First-principles data

trinickel aluminide [Pm$\bar{3}$m], iodine trapped by the aluminum vacancy by PBEsol on rescaled r²SCAN geometries (remark: not checked against measurements; run without spin, though r2SCAN would give the crystal moments; the lowest interstitial has a host atom off its site, which may take a high barrier to reach; in the undisturbed crystal it would dissolve less, bind to vacancies much more strongly and perhaps move faster; the small cell strains the interstitial, raising its energy) -> log₁₀ c$_{v}$ for 50% I trapping at 100 °C (c$_{v}$ in vacancies per host atom) -89.6, log₁₀ c$_{v}$ for 50% I trapping at 400 °C (c$_{v}$ in vacancies per host atom) -49.1, log₁₀ c$_{v}$ for 50% I trapping at 800 °C (c$_{v}$ in vacancies per host atom) -30.3